[PBEsol on HSE06 geometries] zinc-blende gallium(III) arsenide in No. 216, fluorine atom occupying an arsenic lattice site (F_As), charge +1, spin 1/2, about Cs symmetry, nucleus: As with 4 Ga at 2.45 Å, 6.19 Å from the atom with the most spin, mean of 2 alike (remark: this charge is never the stable one; rough, as it's sensitive to the k-mesh): eQV_zz/h at the ⁷⁵As nucleus = -5.60 MHz